Computed values

At the PBEsol level, neutral niobium on the platinum site (Nb(Pt)) in Cu1 Mo4 Nb1 Pt2 [#115] (32-atom cell, from the pure elements) shows an E_form of 1.12 eV.
At the HSE06 level, a neutral interstitial oxygen atom (O(i)) in As1 In2 Sb1 [#26] (32-atom cell, from the pure elements) (remark: doubtful: it includes the strain energy of another functional's geometry) shows an E_form of -0.77 eV.
At the HSE06 level, a neutral interstitial hydrogen atom (H(i)) in Al1 Ge2 La2 [#127] (30-atom cell, from the pure elements) (remark: doubtful: it includes the strain energy of another functional's geometry) shows an E_form of -0.13 eV.
At the optB86b-vdW level, a neutral Si-on-Ge antisite (site 1 of 7) in SnGe7Si4 [Pm] (24-atom cell, from the pure elements) (remark: doubtful: it includes the strain energy of another functional's geometry) shows an E_form of 0.02 eV.
At the r2SCAN level, a neutral Te vacancy (site 1 of 3) in Sb2STe2 [P-1] (30-atom cell, from the pure elements) (remark: doubtful: it includes the strain energy of another functional's geometry) shows an E_form of 1.10 eV.
According to r2SCAN+rVV10, a neutral zirconium vacancy (V(Zr)) (next to 3 Al, 12 Ni and 1 Zr) in Al1 Ni8 Zr3 [#8] (36-atom cell, from the pure elements) (remark: doubtful: it includes the strain energy of another functional's geometry) has an E_form of 2.22 eV.
At the PET-MAD-S 1.6 (machine-learned potential) level, a neutral carbon vacancy (V(C)) (next to 3 Mo and 1 Si) in C2 Mo1 Si1 [#160] (32-atom cell, from the pure elements) shows an E_form of 0.81 eV.
According to PBEsol, a neutral barium vacancy (V(Ba)) in Ba2 Li3 N4 Nb1 [#15] (60-atom cell, from the pure elements) has an E_form of 4.58 eV.
At the LDA level, neutral sulfur on the carbon site (S(C)) in C1 S2 V2 [#164] (35-atom cell, from the pure elements) (remark: doubtful: it includes the strain energy of another functional's geometry) shows an E_form of 0.00 eV.
According to PET-MAD-S 1.6 (machine-learned potential), a neutral silver vacancy (V(Ag)) in Ag2 Au1 Sn1 [#123] (32-atom cell, from the pure elements) has an E_form of 0.24 eV.
According to r2SCAN+rVV10, a neutral platinum vacancy (V(Pt)) (next to 1 S and 5 Se) in Pt2 S1 Se5 Ta1 [#8] (36-atom cell, from the pure elements) (remark: doubtful: a reported test of magnetic order or of stability may not show what is said of it) has an E_form of 1.21 eV.
At the MACE-MPA-0 (machine-learned potential) level, a neutral zinc vacancy (V(Zn)) (site 4 of 4) in Cd2 S5 Se1 Zn4 [#8] (36-atom cell, from the pure elements) shows an E_form of 3.19 eV.